Calculated properties

(111) TaRu₃ surface [Pm-3m], sites: 2 / the study of adsorption in the RPA (on RPBE's orbitals and structures) / RPA energy of CO bound to a single surface atom minus that at its lowest-energy other site 0.11 eV
(010) Mo₂Ir₂PtB₅ surface [Imm2] / the study of adsorption in the RPA (on RPBE's orbitals and structures) / RPA energy of CO bound to a single surface atom minus that at its lowest-energy other site -0.62 eV
(001) Zr₂NiGe₂ surface [C2/m] / the study of adsorption in the RPA (on RPBE's orbitals and structures) / RPA energy of CO bound to a single surface atom minus that at its lowest-energy other site -0.16 eV
CaHfIr [P4/nmm], (001) surface / the study of adsorption in the RPA (on RPBE's orbitals and structures) / RPA energy of CO bound to a single surface atom minus that at its lowest-energy other site 0.08 eV